Calculated properties

- isolated S adatom on Al(111): r2SCAN+rVV10 distance to the nearest Al atom (at the easiest hop's saddle) 2.28 Å, height above the clean surface's outermost atom (at the easiest hop's saddle) 1.70 Å, magnitude of its Hirshfeld spin moment (at the easiest hop's saddle) 0.00 μB